{"formula": "fcc Ir(111)/F (3.5 atoms/nm²)/fcc Ir(111) interface", "case": "stack given from the bottom upwards, close-packed rows parallel, two leads in alignment", "xc": "r2SCAN + Landauer transport", "remark": "this method missed its lab check on sharp joins of pure metals; an idealized interface", "area-normalized resistance [fΩ m²]": 0.484, "average probability of electron reflection [%]": 47.8, "Landauer conductance per unit area [×10¹⁵ S/m²]": 0.9889}
{"formula": "Σ3 (112)[1-10] symmetric tilt grain boundary in CsCl-type IrAl", "xc": "LAK + Landauer transport", "remark": "the same calculation in r2SCAN missed its lab check on pure metals' clean boundaries", "area-normalized resistance [fΩ m²]": 3.23, "average probability of electron reflection [%]": 47.7, "Landauer conductance per unit area [×10¹⁵ S/m²]": 0.1480}
{"formula": "Σ11 (113)[1-10] symmetric tilt grain boundary in bcc W", "xc": "PBEsol with spin–orbit coupling + Landauer transport", "remark": "the same calculation in r2SCAN missed its lab check", "area-normalized resistance [fΩ m²]": 1.53, "average probability of electron reflection [%]": 55.0, "Landauer conductance per unit area [×10¹⁵ S/m²]": 0.3601}
{"formula": "hcp Ru(0001)/MnP-type NiSi(010) interface", "case": "layers listed bottom to top, 13:3 commensurate supercell, up to 2.8% strain, close-packed directions misaligned by 3° between successive crystals", "xc": "LAK + Landauer transport", "remark": "the same calculation in r2SCAN missed its lab check on sharp joins of pure metals; an idealized interface; a lower structure may exist", "area-normalized resistance [fΩ m²]": 1.73, "R̄ (incident from bottom Ru) [%]": 79.9, "⟨R⟩ from the top NiSi side [%]": 37.5, "Landauer conductance per unit area [×10¹⁵ S/m²]": 0.3398}
{"formula": "(11-21)[1-100] symmetric tilt GB in hcp Hf", "xc": "PBEsol with spin–orbit coupling + Landauer transport", "remark": "the same calculation in r2SCAN missed its lab check", "area-normalized resistance [fΩ m²]": 1.53, "average probability of electron reflection [%]": 44.0, "Landauer conductance per unit area [×10¹⁵ S/m²]": 0.2872}
{"formula": "the Σ85 (920)[001] symmetric tilt grain boundary in fcc Al", "xc": "r2SCAN + Landauer transport", "remark": "this method missed its lab check", "area-normalized resistance [fΩ m²]": 0.313, "average probability of electron reflection [%]": 31.2, "Landauer conductance per unit area [×10¹⁵ S/m²]": 0.9955}
{"formula": "Σ29 (423)[11-2] symmetric tilt grain boundary in CsCl-type NiAl", "xc": "LAK + Landauer transport", "remark": "the same calculation in r2SCAN missed its lab check on pure metals' clean boundaries", "area-normalized resistance [fΩ m²]": 0.546, "average probability of electron reflection [%]": 36.6, "Landauer conductance per unit area [×10¹⁵ S/m²]": 0.6701}
{"formula": "the bcc Mo(110) / 7.1 Cl atoms per nm² / bcc Mo(110) junction", "case": "listed from the bottom up, close-packed rows parallel", "xc": "LAK + Landauer transport", "remark": "the same calculation in r2SCAN missed its lab check on sharp joins of pure metals; an idealized interface", "area-normalized resistance [fΩ m²]": 1.31, "average probability of electron reflection [%]": 59.4, "Landauer conductance per unit area [×10¹⁵ S/m²]": 0.4538}
{"formula": "C11b MoSi2(110) / CsCl-type RhAl(110) junction", "case": "layers listed bottom to top, 8:11 commensurate supercell, up to 2.2% strain, close-packed directions misaligned by 13° between successive crystals", "xc": "PBEsol + Landauer transport", "remark": "the same calculation in r2SCAN missed its lab check on sharp joins of pure metals; an idealized interface; sensitive to the cell, as the crystal has few channels", "area-normalized resistance [fΩ m²]": 15.2, "mean electron reflectivity (incidence from the lower MoSi2) [%]": 58.2, "⟨R⟩ from the top RhAl side [%]": 88.7, "Landauer conductance per unit area [×10¹⁵ S/m²]": 0.04830}
{"formula": "Al-terminated θ-CuAl2(110) / about 5 Å of melt-quenched TiN / Al-terminated θ-CuAl2(110) junction", "case": "arithmetic mean of 3 small samples, bottom-up order, close-packed directions of the two crystals parallel", "xc": "r2SCAN + Landauer transport", "remark": "this method missed its lab check on sharp joins of pure metals; a learned potential made the glass; the film has reacted with the leads; may not be converged", "area-normalized resistance [fΩ m²]": 3.71}
{"formula": "the Σ3 (110)/(114)[1-10] asymmetric tilt grain boundary in fluorite CoSi2", "xc": "PBEsol + Landauer transport", "remark": "the same calculation in r2SCAN missed its lab check on pure metals' clean boundaries; a lower structure may exist", "area-normalized resistance [fΩ m²]": 1.64, "average probability of electron reflection [%]": 57.0, "Landauer conductance per unit area [×10¹⁵ S/m²]": 0.3467}
{"formula": "Sc substituting for Al at the asymmetric 35.4° grain boundary (1 -4 1)/(-11 -4 5) (Σ27) in L12 Al3Sc", "case": "0.94 antisites per square nanometer, most stable of the structures examined", "xc": "LAK + Landauer transport", "remark": "the same calculation in r2SCAN missed its lab check on pure metals' clean boundaries", "area-normalized resistance [fΩ m²]": 1.81, "mean reflection coefficient for electrons arriving from the (1 -4 1) grain [%]": 51.3, "mean reflection coefficient for electrons arriving from the (-11 -4 5) grain [%]": 50.1, "Landauer conductance per unit area [×10¹⁵ S/m²]": 0.2807}
{"formula": "Σ3 (44-5)/(-2-27)[1-10] asymmetric tilt grain boundary in fcc Rh", "xc": "r2SCAN + Landauer transport", "remark": "this method missed its lab check", "area-normalized resistance [fΩ m²]": 0.414, "mean reflection coefficient for electrons arriving from the (44-5) grain [%]": 47.0, "mean reflection coefficient for electrons arriving from the (-2-27) grain [%]": 50.4, "Landauer conductance per unit area [×10¹⁵ S/m²]": 1.176}
{"formula": "(21-32) twinning boundary in Ru (hcp)", "xc": "r2SCAN + Landauer transport", "remark": "this method missed its lab check", "area-normalized resistance [fΩ m²]": 0.749, "average probability of electron reflection [%]": 54.5, "Landauer conductance per unit area [×10¹⁵ S/m²]": 0.7274}
{"formula": "Σ27 (552)[1-10] symmetric tilt grain boundary in CsCl-type RuAl", "xc": "r2SCAN + Landauer transport", "remark": "this method missed its lab check on pure metals' clean boundaries", "area-normalized resistance [fΩ m²]": 1.37, "average probability of electron reflection [%]": 65.3, "Landauer conductance per unit area [×10¹⁵ S/m²]": 0.4779}
{"formula": "Σ3 (110) twist grain boundary in rock-salt TaC", "xc": "LAK + Landauer transport", "remark": "the same calculation in r2SCAN missed its lab check on pure metals' clean boundaries", "area-normalized resistance [fΩ m²]": 1.49, "average probability of electron reflection [%]": 61.7, "Landauer conductance per unit area [×10¹⁵ S/m²]": 0.4141}
{"formula": "fcc Ir(111)/Ta-terminated NaCl-type TaN(111) (7 atomic layers)/fcc Ir(111) stack", "case": "layers named in order from the bottom, domain matching 4:3:4 in surface cells, strain within 0.7%, close-packed rows offset in azimuth by 30° then 30° relative to the preceding layer, one lead twinned relative to the other", "xc": "PBEsol + Landauer transport", "remark": "the same calculation in r2SCAN missed its lab check on sharp joins of pure metals; an idealized interface", "area-normalized resistance [fΩ m²]": 1.18, "average probability of electron reflection [%]": 69.2, "Landauer conductance per unit area [×10¹⁵ S/m²]": 0.5860}
{"formula": "the asymmetric 61.9° grain boundary (1 -5 5)/(-7 -1 1) (Σ17) in CsCl-type RhAl", "xc": "PBEsol + Landauer transport", "remark": "the same calculation in r2SCAN missed its lab check on pure metals' clean boundaries; a form of nearly equal energy has another resistance", "area-normalized resistance [fΩ m²]": 5.82, "mean reflection coefficient for electrons arriving from the (1 -5 5) grain [%]": 70.8, "mean reflection coefficient for electrons arriving from the (-7 -1 1) grain [%]": 73.8, "Landauer conductance per unit area [×10¹⁵ S/m²]": 0.1241}
{"formula": "(104)/[010] STGB in C11b MoSi2", "xc": "PBEsol + Landauer transport", "remark": "the same calculation in r2SCAN missed its lab check on pure metals' clean boundaries; sensitive to the cell, as the crystal has few channels", "area-normalized resistance [fΩ m²]": 11.8, "average probability of electron reflection [%]": 64.7, "Landauer conductance per unit area [×10¹⁵ S/m²]": 0.05500}
{"formula": "the bcc W(110) / about 10 Å of melt-quenched W5Si3 / bcc W(110) junction", "case": "the lowest in energy of 3 small samples, listed from the bottom up, close-packed rows parallel", "xc": "r2SCAN + Landauer transport", "remark": "this method missed its lab check on sharp joins of pure metals; a learned potential made the glass; the film has at least partly crystallized", "area-normalized resistance [fΩ m²]": 3.34, "average probability of electron reflection [%]": 72.8, "Landauer conductance per unit area [×10¹⁵ S/m²]": 0.2178}
{"formula": "hcp Ru(0001) / D023 Al3Zr(114) junction", "case": "layers listed bottom to top, 28:3 commensurate supercell, up to 1.1% strain, close-packed directions misaligned by 13° between successive crystals", "xc": "LAK + Landauer transport", "remark": "the same calculation in r2SCAN missed its lab check on sharp joins of pure metals; an idealized interface", "area-normalized resistance [fΩ m²]": 1.95, "R̄ (incident from bottom Ru) [%]": 83.4, "⟨R⟩ from the top Al3Zr side [%]": 26.4, "Landauer conductance per unit area [×10¹⁵ S/m²]": 0.2815}
{"formula": "the hcp Ru(0001) / 7.1 Cl atoms per nm² / fcc Rh(111) junction", "case": "listed from the bottom up, strained by up to 0.3%, close-packed rows parallel", "xc": "r2SCAN + Landauer transport", "remark": "this method missed its lab check on sharp joins of pure metals; an idealized interface; it has moments that may be an artifact", "area-normalized resistance [fΩ m²]": 1.15, "R̄ (incident from bottom Ru) [%]": 65.1, "mean electron reflectance for downward incidence from the upper Rh [%]": 72.5, "Landauer conductance per unit area [×10¹⁵ S/m²]": 0.5977}
{"formula": "O-decorated interface (28.6 O/nm²) between two B20 CoSi(001) crystals", "case": "sequence from the lowest layer up, close-packed atomic rows parallel to each other", "xc": "LDA + Landauer transport", "remark": "the same calculation in r2SCAN missed its lab check on sharp joins of pure metals; an idealized interface; may not be converged; sensitive to the cell, as the crystal has few channels; tunneling, so only an order of magnitude; its magnetic state is unsure; a lower structure may exist", "area-normalized resistance [fΩ m²]": 2190, "average probability of electron reflection [%]": 99.4, "Landauer conductance per unit area [×10¹⁵ S/m²]": 0.0004534}
{"formula": "the Ir2Si-terminated MnP-type IrSi(101) / 7 atomic planes of N-terminated rock-salt TiN(111) / Ir2Si-terminated MnP-type IrSi(101) junction", "case": "listed from the bottom up, matched at 4:14:4 surface cells, strained by up to 1.5%, each crystal's close-packed rows turned from the last one's by 9° then 9°, the two leads aligned", "xc": "r2SCAN + Landauer transport", "remark": "this method missed its lab check on sharp joins of pure metals; an idealized interface; may not be converged", "area-normalized resistance [fΩ m²]": 11.4, "average probability of electron reflection [%]": 73.8, "Landauer conductance per unit area [×10¹⁵ S/m²]": 0.06487}
{"formula": "(31-43) twinning boundary in Ti (hcp)", "xc": "LDA + Landauer transport", "remark": "the same calculation in r2SCAN missed its lab check; may depend on the cell's size; its magnetic state is unsure", "area-normalized resistance [fΩ m²]": 2.72, "average probability of electron reflection [%]": 63.7, "Landauer conductance per unit area [×10¹⁵ S/m²]": 0.2343}
{"formula": "bcc Mo(110) / 9 atomic planes of O-terminated monoclinic MoO2(010) / bcc W(110) junction", "case": "bottom-up layer order, 12:3:12 surface meshes in the common cell, largest strain 3.8%, in-plane misorientation of close-packed rows 12° between layers 1 and 2 and 12° between layers 2 and 3", "xc": "r2SCAN + Landauer transport", "remark": "this method missed its lab check on sharp joins of pure metals; an idealized interface; a layer is distorted or partly rebuilt; a lower structure may exist", "area-normalized resistance [fΩ m²]": 4.84, "R̄ (incident from bottom Mo) [%]": 85.4, "mean electron reflectance for downward incidence from the upper W [%]": 79.6, "Landauer conductance per unit area [×10¹⁵ S/m²]": 0.1703}
{"formula": "Σ11 (113)[1-10] symmetric tilt grain boundary in rock-salt TiC", "xc": "r2SCAN + Landauer transport", "remark": "this method missed its lab check on pure metals' clean boundaries", "area-normalized resistance [fΩ m²]": 19.3, "average probability of electron reflection [%]": 86.2, "Landauer conductance per unit area [×10¹⁵ S/m²]": 0.04463}
{"formula": "Rh2Si-terminated MnP-type RhSi(101) / 2.6 O atoms per nm² / Rh2Si-terminated MnP-type RhSi(101) junction", "case": "stack given from the bottom upwards, close-packed rows parallel, two leads in alignment", "xc": "PBEsol + Landauer transport", "remark": "the same calculation in r2SCAN missed its lab check on sharp joins of pure metals; an idealized interface; may not be converged; sensitive to the cell, as the crystal has few channels; a lower structure may exist", "area-normalized resistance [fΩ m²]": 11.9, "average probability of electron reflection [%]": 68.3, "Landauer conductance per unit area [×10¹⁵ S/m²]": 0.05744}
{"formula": "Σ7 (21-30) twin boundary in WC-type MoP", "xc": "PBEsol + Landauer transport", "remark": "the same calculation in r2SCAN missed its lab check on pure metals' clean boundaries", "area-normalized resistance [fΩ m²]": 2.52, "average probability of electron reflection [%]": 61.0, "Landauer conductance per unit area [×10¹⁵ S/m²]": 0.2420}
{"formula": "Σ33 (714)[11-2] symmetric tilt grain boundary in bcc Ta", "xc": "PBEsol with spin–orbit coupling + Landauer transport", "remark": "the same calculation in r2SCAN missed its lab check", "area-normalized resistance [fΩ m²]": 1.01, "average probability of electron reflection [%]": 64.1, "Landauer conductance per unit area [×10¹⁵ S/m²]": 0.6353}
{"formula": "(-1 3 -2)/(-1 0 1) asymmetric boundary (θ = 82°) in the C54 phase of TiSi2", "case": "with a the shortest axis and c the longest", "xc": "LAK + Landauer transport", "remark": "the same calculation in r2SCAN missed its lab check on pure metals' clean boundaries; a lower structure may exist; a form of nearly equal energy has another resistance", "area-normalized resistance [fΩ m²]": 1.97, "mean reflection coefficient for electrons arriving from the (-1 3 -2) grain [%]": 55.3, "mean reflection coefficient for electrons arriving from the (-1 0 1) grain [%]": 56.4, "Landauer conductance per unit area [×10¹⁵ S/m²]": 0.2830}
{"formula": "CsCl-type RuAl(110) / 4 atomic planes of rock-salt TiN(001) / CsCl-type RuAl(110) junction", "case": "bottom-up layer order, 7:10:7 surface meshes in the common cell, largest strain 0.9%, in-plane misorientation of close-packed rows 9° between layers 1 and 2 and 9° between layers 2 and 3", "xc": "r2SCAN + Landauer transport", "remark": "this method missed its lab check on sharp joins of pure metals; an idealized interface; it has moments that may be an artifact; a lower structure may exist", "area-normalized resistance [fΩ m²]": 4.63, "average probability of electron reflection [%]": 86.3, "Landauer conductance per unit area [×10¹⁵ S/m²]": 0.1866}